[r²SCAN+rVV10] Fm-3m Ir(100) on F-43m InAs(100) (remark: this method failed a lab check: work of separation): work of separation W_sep = 3.80 J m-2
[r²SCAN+rVV10] cubic CaF2(111) with a rhombohedral NaTmS2(0001) overlayer: work of separation W_sep = 0.460 J m-2, closest atomic contact across the interface = 2.38 Å, interface dipole Δ = -0.980 eV
[DFT-r2SCAN] InHfCu2 in No. 225: magnetization M = 0.00 μB per atom
[r²SCAN+rVV10] R3m InSe(0001) on P63/mmc WS2(0001): work of separation W_sep = 0.242 J m-2, closest atomic contact across the interface = 3.36 Å, interface dipole Δ = 0.0802 eV
[r²SCAN+rVV10] P-31m InSiTe3(0001) on P-3m1 HfS2(0001): work of separation W_sep = 0.238 J m-2, closest atomic contact across the interface = 3.59 Å, interface dipole Δ = -0.127 eV
[DFT-r2SCAN] CuThAs2 in No. 129, (111) surface: work function φ = 3.92 eV
[r²SCAN+rVV10] Fm-3m CoSi2(111) on I-42d AgGaTe2(101): closest atomic contact across the interface = 2.54 Å, interface dipole Δ = 0.898 eV
[r²SCAN+rVV10] monoclinic Ta2O5(100) with an orthorhombic Co2Si(001) overlayer (remark: this method failed a lab check: work of separation): work of separation W_sep = 1.33 J m-2